Computed values

HSE06 predicts that S substituting for O (SO) in β-gallium oxide (charge +3, spin 1/2, on the O site with 3 Ga at a mean 1.91 Å, about C1 symmetry, nucleus: S with 1 O at 1.58 Å and 2 Ga at 2.36 to 2.51 Å, part of the defect and with the most spin) (remark: this charge is never the stable one; the isotropic part lacks core polarization) has a principal ³³S hyperfine value (smallest in size) of -36.0 MHz, a principal ³³S hyperfine value (middle in size) of -39.5 MHz and a principal ³³S hyperfine value (largest in size) of 164 MHz.
HSE06 predicts that the Si-S pair (SiHf–SO) in baddeleyite-type hafnium oxide (charge +1, spin 1/2, on the O site with 4 Hf at a mean 2.20 Å, about C1 symmetry, nucleus: S with 1 Si at 2.18 Å, 1 O at 2.35 Å and 3 Hf at 2.57 to 2.76 Å, part of the defect and with the most spin) (remark: this charge is never the stable one; the isotropic part lacks core polarization) has a principal ³³S hyperfine value (smallest in size) of -18.0 MHz, a principal ³³S hyperfine value (middle in size) of -18.6 MHz and a principal ³³S hyperfine value (largest in size) of 138 MHz.
HSE06 gives the Se-S pair (SeSi–SSi) in diamond cubic silicon in Fd-3m (charge +1, spin 1/2, about C3v symmetry, nucleus: S with 3 Si at 2.29 Å, part of the defect, 2.29 Å from the atom with the most spin) (remark: probably depends on the cell's size; sensitive to the k-mesh; the isotropic part lacks core polarization) a principal ³³S hyperfine value (smallest in size) of 116 MHz, a principal ³³S hyperfine value (middle in size) of 116 MHz and a principal ³³S hyperfine value (largest in size) of 119 MHz.
HSE06 predicts that C on Ge's site next to S on Ge's site in diamond-cubic Ge in Fd-3m (at the measured lattice, charge +1, spin 1/2, about C3v symmetry, nucleus: S with 3 Ge at 2.40 Å, part of the defect, 3.29 Å from the atom with the most spin) (remark: the isotropic part lacks core polarization) has a principal ³³S hyperfine value (smallest in size) of 23.2 MHz, a principal ³³S hyperfine value (middle in size) of 23.2 MHz and a principal ³³S hyperfine value (largest in size) of 27.4 MHz.